According to AFQMC on cohesion (against r2SCAN+rVV10), Mg2ZnP2 in P3m1 has an auxiliary-field quantum Monte Carlo correction to the cohesive energy of -0.17 eV/atom.